Computed values

| Formula | Space group | Case | Theory | Remark | Result |
|---|---|---|---|---|---|
| tetragonal Se2 V3 | I4/mmm | - | RPA@r2SCAN | doubtful: it includes the strain energy of another functional's geometry | ΔH_f -0.61 eV/atom |
| In4GaP4Sb | Imm2 | at 1.5 GPa | N12-SX | - | calculated E_g^dir 1.079 eV |
| MgCdSeTe | R3m | - | r²SCAN | - | hole eff. mass (directional harmonic avg.) 0.316 mₑ |
| monoclinic Ge1 Hf1 O8 Zr2 | C2/m | - | PET-OMAD-S (machine-learned potential) | - | bulk modulus B 206 GPa |
| tetragonal Au1 Pd2 Pt1 | P4/mmm | - | HSE06 | - | average DOS within approximately ±0.2 eV of the Fermi level 0.702 states/eV per atom; average v_F 4.968 10⁵ m/s |
| tetragonal Ba2 H2 Se1 | I4/mmm | - | r2SCAN+D3(BJ) | doubtful | hole eff. mass (directional harmonic avg.) 2.025 mₑ |
| Cd2Hg4TeS3Se2 | P1 | - | GGA-PBEsol | - | shear modulus (VRH average) 14.58 GPa; Hill-averaged Young's modulus 40.06 GPa; largest normal-mode wavenumber at the simulation cell's Brillouin-zone center 273.1 cm-1; E_mix (ref. CdHg2S2Se and CdHg2Te2Se, both Cmc21) 8.261 meV/atom; VRH Poisson's ratio 0.374; longitudinal sound velocity v_l (polycrystalline) 3.208 km/s |
| monoclinic Al1 N3 W1 | P2_1/m | - | GGA-PBEsol | - | lowest zone-center optical phonon frequency (negative if imaginary) 74.67 cm-1; orientationally averaged electronic relative permittivity ε_r,∞ 7.104; directionally averaged long-wavelength refractive index 2.665 |